Calculations on DyNiSb (F$\bar{4}$3m, No. 216) with DFT (r2SCAN) yield a phonon cutoff frequency of 189 cm-1, a highest LO phonon frequency at Γ of 189 cm-1, an average phonon frequency of 139 cm-1, a first-moment Debye temperature of 266 K, a widest phononic band gap of 0 cm-1 and a zero-point vibrational energy (ZPVE) of 25.8 meV atom⁻¹.
With r²SCAN+rVV10, we obtain for Sr$_4$BiNTe (I4mm, No. 107) (at 300 K) a lattice contribution to the thermal conductivity along a within one grain of size 100 nm of 1.8 W/m-K, a b-axis κ$_{ph}$ within one 100 nm crystallite of 1.8 W/m-K and an intragrain lattice thermal conductivity along c for a grain size of 100 nm of 0.67 W/m-K.
With DFT (r2SCAN), we obtain for Ba$_3$TiSn$_2$O$_9$ (P$\bar{3}$m1, No. 164) a pressure coefficient of the highest-frequency mode of 7.8 cm-1/GPa, a −d ln ω$_{max}$/d ln V of 1.72, a min. Grüneisen γ (modes ≥ 50 cm-1) of 0.63 and a bulk modulus of 166 GPa.
With r²SCAN and r²SCAN+rVV10, we obtain for wurtzite CdSe (P63mc) (remark: signs depend on the cell's orientation) a lattice-mediated part of the Pockels coefficient r$_{33}$ of -1.00 pm/V, a lattice-mediated part of the Pockels coefficient r$_{13}$ of 0.48 pm/V and a lattice-mediated part of the Pockels coefficient r$_{51}$ of 0.43 pm/V.
Calculations on holes in GeSi2S6 (C2/c) with HSE06 with spin–orbit coupling yield a maximum power factor divided by relaxation time at 300 K of 6.0 ×10¹⁰ W/(m K² s), a maximum power factor divided by relaxation time at 600 K of 13 ×10¹⁰ W/(m K² s) and a maximum power factor divided by relaxation time at 900 K of 17 ×10¹⁰ W/(m K² s).
With DFT (r2SCAN), we obtain for Sc$_5$As$_4$S (Immm, No. 71) a superconducting Tc (mu* = 0.10) of 0.00 K and a superconducting Tc (mu* = 0.16) of 0.00 K.
With HSE06 with spin–orbit coupling, we obtain for RbInTe$_2$ (I4/mcm, No. 140) an intrinsic Seebeck coefficient at 900 K of -511 uV/K.
With DFT (r2SCAN), we obtain for melilite-type Y$_2$Be$_2$GeO$_7$ a Raman shift of the strongest line of 855 cm-1, an area fraction of the most intense Raman line in per cent of 31, a scattering efficiency of the strongest Raman-active phonon of 53 ×10⁻⁹ per cm per sr, a Raman efficiency (total) of 170 ×10⁻⁹ per cm per sr and a directionally averaged high-frequency permittivity of 3.53.
Calculations on ZrSe$_3$ (zirconium triselenide) (P2$_1$/m, No. 11) with DFT (r2SCAN) yield a Fröhlich α for holes of 0.46 and a Frohlich parameter (electron) of 0.54.
With HSE06 with spin–orbit coupling, we obtain for n-type conduction in MgZn$_2$O$_3$ (Cc, No. 9) a thermopower at 600 K for a doping level of 1e+18 cm⁻³ of -429 uV/K, a thermopower at 600 K for a doping level of 1e+19 cm⁻³ of -236 uV/K and a thermopower at 600 K for a doping level of 1e+20 cm⁻³ of -83 uV/K.
With HSE06 with spin–orbit coupling, we obtain for n-type conduction in TaRhGe (Pnma, No. 62) a maximum power factor divided by relaxation time at 300 K of 1.5 ×10¹⁰ W/(m K² s), a maximum power factor divided by relaxation time at 600 K of 3.0 ×10¹⁰ W/(m K² s) and a maximum power factor divided by relaxation time at 900 K of 2.9 ×10¹⁰ W/(m K² s).
With DFT (PBEsol), we obtain for GdTl$_3$ (Pm$\bar{3}$m, No. 221) a ρ(300 K) of 19.0 uOhm cm.
Calculations on SrAg2O4 (I41/a) with DFT (r2SCAN) yield a gravimetric heat capacity at constant volume (298 K) of 0.380 kJ/(kg K).
Calculations on Y3MoO7 (C2221) with r²SCAN+U and HSE06 (remark: has imaginary modes) yield an ε$_{inf}$ of 4.42, an optical refractive index of 2.10, a refractive index anisotropy (Δn) of 0.048, a below-bandgap Fresnel reflectance of 0.126, an electronic part of the polarisability (α$_{el}$) of 18.3 Å³ per formula unit and a highest polar longitudinal optical phonon frequency of 815 cm-1.
Calculations on Cd$_3$Se$_2$S (Cc, No. 9) with r²SCAN+rVV10 and r²SCAN yield a Fröhlich α (electrons) of 0.416, an electron polaron binding energy of 12 meV, an electron effective mass including polaronic renormalisation of 0.12 m0, a hole Fröhlich parameter α$_h$ of 1.06, a polaron binding energy for holes of 31 meV and a mean longitudinal optical phonon energy of 29 meV.
Calculations on SrBi$_2$O$_6$ (P$\bar{3}$1m, No. 162) with DFT (r2SCAN) yield a thermal pressure slope ∂P$_{th}$/∂T along a at 300 K of 1.9 MPa/K, a thermal pressure slope ∂P$_{th}$/∂T along b at 300 K of 1.9 MPa/K and a temperature derivative of thermal pressure in the c direction at 300 K of 1.4 MPa/K.